Computed values

At the ωB97M-V//ωB97X-D3(BJ) level, gaseous AgF2 (name: silver difluoride) shows a Ag 4d share of the extra electron's orbital in the relaxed anion of 47 %, a F 2p share of the extra electron's orbital in the relaxed anion of 30 %, a Ag 5s share of the extra electron's orbital in the relaxed anion of 20 % and a root-mean-square radius of the extra electron's orbital in the relaxed anion of 1.5 Å.